Calculated properties

[PBEsol] triclinic Ca2Ga2Al2Se3S5 (space group P1): bulk modulus B = 46 GPa